Computed values

CsRb3Pd2H8 (P-4) by SevenNet-l3i5 (machine-learned potential) -> bulk modulus 14 GPa
cubic MgTlF3 (Pm-3m), neutral native Tl interstitial, calculated in a cell of 40 atoms by DFT (r2SCAN) (remark: doubtful) -> net spin moment of the cell 0.333 μB, largest spin moment on one atom 0.057 μB